Within rev-vdW-DF2//r²SCAN+rVV10, the reaction GeH4(g) + H* → GeH3* + H2(g) (exchange with a surface group; the molecule's Ge atom gives one of its own H atoms to the leaving group, and takes the surface's) at a surface Si atom on H/Si(110) (1.25 nm² simulation cell) (remark: not checked against measurements) is found to have an adsorption energy prior to reaction, negative for binding of -0.15 eV, a ΔE_rxn from the separated reactants to the separated products of -0.25 eV, an E_rxn with the gaseous product still adsorbed, relative to the separated reactants of -0.29 eV and an energy required to desorb the gaseous product of 0.05 eV.
The ligand transfer F* + HCl → Cl* + HF, which hands Cl to a top Si atom (originally bonded to 3 O and 1 F) on a-SiO2 surface, F surface density 4.1 nm⁻² (in-plane supercell area: 1.45 nm2) was studied in ωB97M-V//r²SCAN+rVV10 with a CCSD(T) cluster correction (remark: not checked against measurements; one patch of a glass that a learned potential made), where its pre-reaction adsorption energy, negative for a bound state equals -0.27 eV, its ΔE_rxn (separated reactants → separated products) equals 0.59 eV, its energy change from the separated reactants to the products as adsorbed, desorption not included equals 0.31 eV and its E_des(product) equals 0.29 eV.